- cadmium monoxide (CdO), 2D sheet: DFT (PBE) highest Gamma-point phonon wavenumber of the calculated cell 422.0 1/cm
- common salt (NaCl) (No. 216): DFT (PBE) highest Gamma-point phonon wavenumber of the calculated cell 190.3 1/cm, relative energy (rocksalt phase = 0) 67.75 meV/atom
- SnS (Imm2), +2.4% biaxial strain in the (010) plane, other dimensions held: rev-vdW-DF2 highest Gamma-point phonon wavenumber of the calculated cell 125.6 1/cm, strain energy 8.676 meV/atom, mean biaxial stress (tension positive) 2.147 GPa
- NaNbO2 (P-6m2): SevenNet-0 (machine-learned potential) highest Gamma-point phonon wavenumber of the calculated cell 596.7 1/cm, ΔE relative to the P63/mmc configuration 535.6 meV/atom
- BaPbTiSnO6 (No. 131): SevenNet-l3i5+D3(BJ) (machine-learned potential) highest Gamma-point phonon wavenumber of the calculated cell 761.8 1/cm, ΔE relative to the F-43m configuration 1.695 meV/atom
- TiSiO4 (R3m): rigid-ion Morse (force field) highest Gamma-point phonon wavenumber of the calculated cell 1059 1/cm, ΔE relative to the F-43m configuration 9.868 meV/atom
- manganese nickel sulfide (MnNiS2) (No. 74): MACE-MPA-0 (machine-learned potential) highest Gamma-point phonon wavenumber of the calculated cell 247.7 1/cm, ΔE relative to the R-3m configuration -7.428 meV/atom
- hafnium tungsten oxide (HfWO5) (No. 31): PET-OMat-S (machine-learned potential) highest Gamma-point phonon wavenumber of the calculated cell 919.9 1/cm
- cobalt zinc telluride (CoZnTe2) (No. 115), -1.5% biaxial strain in the (001) plane: DFT (PBEsol) highest Gamma-point phonon wavenumber of the calculated cell 245.3 1/cm, largest on-site spin moment 1.561 Bohr magnetons, strain energy 2.157 meV/atom, mean biaxial stress (tension positive) -0.910 GPa
- strontium hafnium ruthenium oxide (Sr2HfRuO6) (No. 124): SevenNet-0 (machine-learned potential) highest Gamma-point phonon wavenumber of the calculated cell 785.5 1/cm, ΔE relative to the I4/m configuration 11.87 meV/atom
- platinum (Pt): EAM (force field) highest Gamma-point phonon wavenumber of the calculated cell 156.9 1/cm
- lanthanum bismuth aluminum oxide (LaBiAl2O6) (No. 132): SevenNet-l3i5+D3(BJ) (machine-learned potential) highest Gamma-point phonon wavenumber of the calculated cell 747.1 1/cm, ΔE relative to the I-42m configuration 2.521 meV/atom
- Li2TiO3 (C2/m), C2/m order with 39% unlike pairs: SevenNet-l3i5 (machine-learned potential) highest Gamma-point phonon wavenumber of the calculated cell 688.0 1/cm, ΔE relative to the C2/c configuration 226.1 meV/atom
- ZnO (R-3m), on the lattice of NiO: SevenNet-l3i5 (machine-learned potential) highest Gamma-point phonon wavenumber of the calculated cell 516.1 1/cm
- Eu-Bi compound EuBi3 (No. 123): DFT (PBEsol) highest Gamma-point phonon wavenumber of the calculated cell 99.64 1/cm, largest on-site spin moment 6.799 Bohr magnetons
- tungsten chromium oxide (WCrO6) (No. 103): PET-OMAD-S (machine-learned potential) highest Gamma-point phonon wavenumber of the calculated cell 1077 1/cm